DFT results

Calculations on SrIrO₃ (Cmcm) with PBEsol yield a magnetic moment of 0.1 Bohr magnetons per atom.
With PBE, we obtain for fcc cobalt(001) surface (19.4-Å-thick slab) a magnetic moment of 1.7 Bohr magnetons per atom.
With PBE+U, we obtain for MgCoO₂(100) surface (Pmn2₁) (9.8-Å-thick slab) (remark: not the ground state) a magnetic moment of 0.8 Bohr magnetons per atom.
Calculations on a 2D sheet of VSnS₄ (C2/m) (number of layers: 2) with r2SCAN+rVV10 yield a magnetic moment of 0.1 Bohr magnetons per atom.